Computed values

crystal & symmetry & system & theory & result \\
\hline
orthorhombic Fe5Co6In & Immm & ε_biax = +0.8% in the (001) plane & PBEsol & largest Fe–ligand distance in the first coordination shell 2.899 angstrom; strain perpendicular to the (001) plane -0.601 % \\
orthorhombic Fe5Al3 & Cmmm & under uniaxial strain of +0.75% in the [001] direction & PBEsol & largest Fe–ligand distance in the first coordination shell 2.917 angstrom; mean ε_trans -0.178 % \\
C5FeO5 & C2/c & at 1 GPa & HSE06+D3 & largest Fe–ligand distance in the first coordination shell 1.795 angstrom; ΔV/V -8.133 % \\
Fe3PtNi4 & C2/m & -4.5% biaxial strain in the (010) plane & PBEsol & largest Fe–ligand distance in the first coordination shell 2.574 angstrom; strain perpendicular to the (010) plane 5.745 % \\
orthorhombic Ti2FeCo2 & Immm & under uniaxial strain of +1% in the [001] direction & PBEsol & largest Fe–ligand distance in the first coordination shell 2.287 angstrom; mean ε_trans -0.286 % \\
FeSbSe & P21/c & -2.4% biaxial strain in the (001) plane & r²SCAN & largest Fe–ligand distance in the first coordination shell 2.807 angstrom; strain perpendicular to the (001) plane 1.031 % \\